First-principles data

monoclinic ScSb<sub>2</sub>S<sub>4</sub>Br (#12) / PBEsol / direction-averaged optical dielectric constant: 10.55 / long-wavelength refractive index n<sub>∞</sub> averaged over polarisation directions: 3.248
monoclinic Al<sub>2</sub>SiGeP<sub>2</sub> (#8) / PBEsol (remark: doubtful) / direction-averaged optical dielectric constant: 10.77 / long-wavelength refractive index n<sub>∞</sub> averaged over polarisation directions: 3.281
monoclinic K<sub>2</sub>HgBr<sub>4</sub> (#12) / r2SCAN / direction-averaged optical dielectric constant: 3.311 / long-wavelength refractive index n<sub>∞</sub> averaged over polarisation directions: 1.819
cubic BeZn<sub>3</sub>S<sub>4</sub> (#215), uniaxial [001] strain of -0.8% / N12 / direction-averaged optical dielectric constant: 5.340 / long-wavelength refractive index n<sub>∞</sub> averaged over polarisation directions: 2.311 / n<sub>e</sub> − n<sub>o</sub>: -0.008
rhombohedral SrZrO<sub>3</sub> (#161) / PBEsol / direction-averaged optical dielectric constant: 4.651 / long-wavelength refractive index n<sub>∞</sub> averaged over polarisation directions: 2.157 / n<sub>e</sub> − n<sub>o</sub>: -0.034
monoclinic Ba<sub>4</sub>Tl<sub>3</sub>InBi<sub>4</sub> (#8), constrained to the Ba<sub>4</sub>Tl<sub>3</sub>InSb<sub>4</sub> lattice / r2SCAN (remark: doubtful) / direction-averaged optical dielectric constant: 14.36 / long-wavelength refractive index n<sub>∞</sub> averaged over polarisation directions: 3.789
Al2SnSe (I-42d), +3% biaxial strain in the (110) plane / PBEsol (remark: doubtful) / direction-averaged optical dielectric constant: 14.34 / long-wavelength refractive index n<sub>∞</sub> averaged over polarisation directions: 3.787
Zn3Te2O (Cmc21) / PBEsol (remark: doubtful) / direction-averaged optical dielectric constant: 9.061 / lattice thermal conductivity at 300 K, averaged over x, y and z: 5.465 W/(m K) / direction-averaged lattice contribution to the thermal conductivity at 300 K with every element isotopically pure: 5.623 W/(m K) / long-wavelength refractive index n<sub>∞</sub> averaged over polarisation directions: 3.010
SrCaMo2O8 (I-4) / r²SCAN+D3(BJ)-ATM / direction-averaged optical dielectric constant: 3.621 / long-wavelength refractive index n<sub>∞</sub> averaged over polarisation directions: 1.903 / n<sub>e</sub> − n<sub>o</sub>: 0.003
rhombohedral AgIrS<sub>2</sub> (#160), constrained to the KIrS<sub>2</sub> lattice / r²SCAN+D3(BJ)-ATM (remark: doubtful) / direction-averaged optical dielectric constant: 15.61 / long-wavelength refractive index n<sub>∞</sub> averaged over polarisation directions: 3.950
trigonal LaPbSbO<sub>6</sub> (#149), +2% (11-20) biaxial strain / SOGGA11 / direction-averaged optical dielectric constant: 3.971 / long-wavelength refractive index n<sub>∞</sub> averaged over polarisation directions: 1.993
orthorhombic Ca<sub>4</sub>MgTe<sub>3</sub>S<sub>2</sub> (#44) / PBEsol / direction-averaged optical dielectric constant: 6.495 / long-wavelength refractive index n<sub>∞</sub> averaged over polarisation directions: 2.549
AgAlSnTe3S (P1) / r2SCAN / direction-averaged optical dielectric constant: 8.569 / long-wavelength refractive index n<sub>∞</sub> averaged over polarisation directions: 2.927
K2Li2SSe (P4mm) / r2SCAN / direction-averaged optical dielectric constant: 3.561 / long-wavelength refractive index n<sub>∞</sub> averaged over polarisation directions: 1.887 / n<sub>e</sub> − n<sub>o</sub>: -0.034
tetragonal MgCd<sub>2</sub>HgS<sub>4</sub> (#121), +0.5% (001) biaxial strain / PBEsol (remark: doubtful) / direction-averaged optical dielectric constant: 6.311 / long-wavelength refractive index n<sub>∞</sub> averaged over polarisation directions: 2.512
tetragonal Cs<sub>2</sub>Sr<sub>2</sub>AsBi (#99) / PBEsol (remark: doubtful) / direction-averaged optical dielectric constant: 6.781 / long-wavelength refractive index n<sub>∞</sub> averaged over polarisation directions: 2.604
tetragonal Rb<sub>2</sub>Mg<sub>2</sub>AsSb (#99) / PBEsol (remark: doubtful) / direction-averaged optical dielectric constant: 7.513 / long-wavelength refractive index n<sub>∞</sub> averaged over polarisation directions: 2.741
BaCaY4O8 (F-43m) / r2SCAN / direction-averaged optical dielectric constant: 3.567 / long-wavelength refractive index n<sub>∞</sub> averaged over polarisation directions: 1.889 / n<sub>e</sub> − n<sub>o</sub>: 0.000
monoclinic InAlS<sub>2</sub> (#15) / PBEsol (remark: doubtful) / direction-averaged optical dielectric constant: 10.08 / long-wavelength refractive index n<sub>∞</sub> averaged over polarisation directions: 3.175
InAlGa2P4 (Pmm2) / r2SCAN / direction-averaged optical dielectric constant: 8.936 / long-wavelength refractive index n<sub>∞</sub> averaged over polarisation directions: 2.989
BaMgBiF (P4/nmm), -2% biaxial strain in the (001) plane / PBEsol (remark: doubtful) / direction-averaged optical dielectric constant: 8.241 / long-wavelength refractive index n<sub>∞</sub> averaged over polarisation directions: 2.871
cubic Ba<sub>6</sub>SnS<sub>8</sub> (#225) / PBEsol (remark: doubtful) / direction-averaged optical dielectric constant: 4.934 / long-wavelength refractive index n<sub>∞</sub> averaged over polarisation directions: 2.221
rhombohedral KAsTe<sub>2</sub> (#160) / AK13 / direction-averaged optical dielectric constant: 12.23 / long-wavelength refractive index n<sub>∞</sub> averaged over polarisation directions: 3.498
monoclinic BaSr<sub>3</sub>CaO<sub>5</sub> (#8) / PBEsol / direction-averaged optical dielectric constant: 3.983 / long-wavelength refractive index n<sub>∞</sub> averaged over polarisation directions: 1.996